Computed values

H_O substitution in the TiN(001)/amorphous Al2O3/TiN(001) sandwich, 1.9 Å from the electrode's outer plane at interface 1, at a site bonded to 3 Al + 1 Ti, 8.6×10¹³ per cm² / DFT-HSE06 (remark: one site in one model; includes another atom's leaving its site; includes a wider rearrangement of the stack; not checked against measurements) / formation energy at the electrode's Fermi level (against H2 molecules and O2 molecules): 5.62 eV